Calculated properties

Crystal	Symmetry	System	Method	E_vac − E_VBM [eV]
AlGa2As2Sb(010) surface	#44	4.1 Å thick	HSEsol	5.4